the transition state for the gas-phase silylation reaction GeH4 + SiHCl3 → GeH3SiCl3 + H2 (singlet PES) was studied in ωB97X-D3(BJ), where its forming H–H bond length equals 1.16 angstrom and its Mayer bond order of the forming H-H bond equals 0.26.

Within ωB97X-D3(BJ), the transition state of the gas-phase protolysis MoH2Cp2 + (CH3)2NNH2 → MoH(CH3N(CH3)NH)Cp2 + H2 (singlet path) is found to have a forming H–H bond length of 1.43 angstrom and a Mayer bond order of the forming H-H bond of 0.29.